compound	symmetry	system	functional	remark	result
Fe4InAl3	No. 47	-	MS1	doubtful: the cells may be in different spin or electronic states, so their differences needn't come from the stated change	density of states within about 0.4 eV of the Fermi level 0.399 states/eV per atom; spin polarisation near the Fermi level -48.17 %; largest spin moment on one atom 1.002 μB
MgLaNO	Pmc21	neutral N vacancy, 32-atom cell, from the pure elements	SevenNet-0 (machine-learned potential)	-	defect formation energy 2.12 eV